amorphous HfO₂ with a surface F density of 6.7 nm⁻², tricarbonyl(trimethylenemethane)ruthenium adsorbed, supercell area of 1.19 nm²
functional: HSE06-D3(BJ)//r²SCAN+rVV10
remark: not checked against measurements; one patch of a glass that a learned potential made; the slab has a lower form
molecular adsorption energy (negative if bound): -1.14 eV